Calculated properties

Crystal  Symmetry  Case  Functional  Result
P21/c monoclinic phase of ZrO₂ with Eu dopants at 12.5% of cation sites and charge-neutralizing O vacancies at 3.12% of sites  -  cell and ions relaxed to zero stress, single Zr₂₈Eu₄O₆₂ SQS cell  r2SCAN+rVV10  average transverse effective charge Z*_T of Eu 4.04 e; average transverse effective charge Z*_T of Zr 5.24 e; average transverse effective charge Z*_T of O -2.63 e
MgO  Fm3̄m  Mg-site Hf, M_tot = 0 μ_B at q = +2, M_tot = 1 μ_B at q = +1  DD-r2SCAN  offset ΔQ of the potential energy curve minima for charge states +2 and +1 1.14 amu^½ Å; maximum ionic displacement between the +2 and +1 charge states 0.11 Å